DFT results

r²SCAN predicts that KLaHf2O6 [Fm-3m] (at 8 GPa) (remark: doubtful: it includes the strain energy of another functional's geometry) has an enthalpy difference with respect to the Amm2 structure of 91.75 meV/atom.